| Formula | Symmetry | Case | Method | Remark | Isotropic component of the ¹⁷⁷Hf hyperfine tensor [MHz] | ¹⁷⁷Hf anisotropic hyperfine parameter b (A∥ = a + 2b) [MHz] |
|---|---|---|---|---|---|---|
| monoclinic hafnium oxide | P2_1/c | point defect Co(i), charge +1, spin 1, about Ci symmetry, nucleus: Hf with 7 O at 2.08 to 2.26 Å and 1 Co at 2.48 Å, 2.48 Å from the atom with the most spin, mean of 2 alike | r²SCAN on HSE06 geometries | hardly checked against measurements for such a metal; the isotropic part lacks core polarization | -5.01 | -0.32 |